Calculated properties

## TiV2N in #129, hafnium-on-titanium substitution, 1 in 8
SevenNet-0 (machine-learned potential) results
energy of substitution: 0.21 eV